Computed values

Compound & Case & Functional & Remark & Molecular adsorption energy (negative if bound) [eV] \\
\hline
clean Cu(111) & HfCl4 adsorbed on a full inhibitor layer of CF3COOH (bound by CF3COOH → C2O2F3* + ½ H2; 6.1 per nm²), less one molecule per cell,, supercell area of 1.48 nm² & optB88-vdW//r2SCAN+rVV10 & not checked against measurements; it binds more strongly between the inhibitors & -0.80 \\
TiN (100), bare & MoCl5 adsorbed on a full inhibitor layer of HCOOH (bound by HCOOH → CHO2* + ½ H2; 5.6 per nm²), less one molecule per cell,, supercell area of 1.78 nm² & optB88-vdW//r2SCAN+rVV10 & not checked against measurements & -2.43 \\
2×1-reconstructed Si(100) with both atoms of each dimer terminated by one H apiece & Mo(C6H6)2 adsorbed, supercell area of 1.18 nm² & r2SCAN+rVV10 & not checked against measurements; a structure isn't fully relaxed & -0.59 \\
clean Mo(110) & MoCl5 adsorbed on a full inhibitor layer of acetone (bound by acetone → C3H5O* + ½ H2; 4.6 per nm²), less one molecule per cell,, supercell area of 1.54 nm² & r2SCAN+rVV10 & not checked against measurements; the inhibitors move aside, over an unknown barrier & -4.74 \\
bare Ru(0001) & methoxo(methyl)bis(methylcyclopentadienyl)hafnium adsorbed on a full inhibitor layer of acetic acid (bound by AcOH → C2H3O2* + ½ H2; 7.6 per nm²), less one molecule per cell,, 1.57 nm² cell & optB88-vdW//r2SCAN+rVV10 & not checked against measurements & -0.82 \\
clean W(110) & tetraisopropoxohafnium adsorbed on a full inhibitor layer of butanethiol (bound by BuSH → C4H9* + S* + ½ H2; 2.7 per nm²), less one molecule per cell,, supercell area of 1.48 nm² & rev-vdW-DF2//r2SCAN+rVV10 & not checked against measurements & -1.72 \\
amorphous Si$_3$N$_4$ with surface densities of 4.3 NH$_2$ and 4.3 NH per nm² & (2,4-dimethylpentadienyl)(ethylcyclopentadienyl)ruthenium adsorbed on a full inhibitor layer of acetic acid (bound by AcOH + NH2* → C2H3O2* + NH3; 4.3 per nm²), less one molecule per cell,, supercell area of 1.16 nm² & HSE06-D3(BJ)//r2SCAN+rVV10 & not checked against measurements; one patch of a glass that a learned potential made; the slab has a lower form & -1.07 \\
amorphous SiO2 with 4.1 OH per nm² & tetrakis(tert-butoxo)hafnium adsorbed on a full inhibitor layer of (dimethylamino)trimethylsilane (bound by SiMe3(NMe2) + H* → SiC3H9* + C2H7N; 2.8 per nm²), 1.45 nm² cell & HSE06-D3(BJ)//r2SCAN+rVV10 & not checked against measurements; one patch of a glass that a learned potential made; the slab has a lower form & -0.89 \\
bare NiSi(010), in the setting Pnma, whose b is the shortest axis & MoCl5 adsorbed, 1.13 nm² cell & rev-vdW-DF2//r2SCAN+rVV10 & not checked against measurements; the slab has a lower form & -3.83 \\
fully OH-covered 4H-SiC(0001) with one OH on each top Si site & HfCl4 adsorbed, supercell area of 0.98 nm² & HSE06-D3(BJ)//r2SCAN+rVV10 & not checked against measurements; on the hexagonally stacked one of this polytype's two terraces & -1.27 \\
bare cubic TaN(100), distorted & methoxo(methyl)bis(methylcyclopentadienyl)hafnium adsorbed, 1.54 nm² cell & r2SCAN+rVV10 & not checked against measurements; a structure isn't fully relaxed; its electronic state is in doubt; the ideal slab's distortion is peculiar to this cell & -2.33 \\
amorphous Al$_2$O$_3$ with 7.2 OH/nm² & HfCl4 adsorbed on a full inhibitor layer of (dimethylamino)trimethylsilane (bound by SiMe3(NMe2) + H* → SiC3H9* + C2H7N; 2.7 per nm²), less one molecule per cell,, supercell area of 1.11 nm² & HSE06-D3(BJ)//r2SCAN+rVV10 & not checked against measurements; one patch of a glass that a learned potential made; the slab has a lower form & -2.00 \\
hydroxylated monoclinic ZrO$_2$($\bar{1}$11) with 4.5 bridging OH nm⁻² & tetrakis(dimethylamido)molybdenum adsorbed, supercell area of 1.33 nm² & rev-vdW-DF2//r2SCAN+rVV10 & not checked against measurements; includes a rearrangement of the surface & -0.98 \\
amorphous HfO2 with 6.7 OH per nm² & tetrakis(dimethylamido)hafnium adsorbed on a full inhibitor layer of pyrrole (bound by pyrrole + OH* → C4H4N* + H2O; 3.3 per nm²), 1.19 nm² cell & optB88-vdW//r2SCAN+rVV10 & not checked against measurements; one patch of a glass that a learned potential made & -1.25 \\
AlN(0001) with 0.75 ML NH$_2$ + 0.25 ML NH$_3$ on the surface Al atoms & dicarbonyl(methylcyclopentadienyl)(nitrosyl)molybdenum adsorbed, supercell area of 1.00 nm² & ωB97M-V//r2SCAN+rVV10 & not checked against measurements; the polar slab has an unscreened field & -0.76 \\
amorphous MoO$_3$ with an OH density of 4.1 nm⁻², as a model of native Mo oxide & HfCl4 adsorbed on a full inhibitor layer of butanethiol (bound by BuSH + OH* → C4H9S* + H2O; 4.1 per nm²), supercell area of 1.46 nm² & rev-vdW-DF2//r2SCAN+rVV10 & not checked against measurements; includes a rearrangement of the surface; one patch of a glass that a learned potential made & -0.40 \\
Cu$_2$O(100) with 5.6 bridging OH/nm² (model of native copper oxide) & tetrakis(dimethylamido)hafnium adsorbed on a full inhibitor layer of acetylacetone (enol) (bound by Hacac + OH* → C5H7O2* + H2O; 2.8 per nm²), supercell area of 1.43 nm² & optB88-vdW//r2SCAN+rVV10 & not checked against measurements & -0.79 \\
amorphous TiO$_2$ with 4.1 OH/nm² & MoOF4 adsorbed, supercell area of 1.46 nm² & optB88-vdW//r2SCAN+rVV10 & not checked against measurements; one patch of a glass that a learned potential made & -1.30 \\
clean Co(0001) & HfCl4 adsorbed on a full inhibitor layer of ethanol (bound by EtOH → C2H5O* + ½ H2; 5.4 per nm²), less one molecule per cell,, supercell area of 1.47 nm² & rev-vdW-DF2//r2SCAN+rVV10 & not checked against measurements; it binds more strongly between the inhibitors; the reference layer relaxed to a lower form & -0.29 \\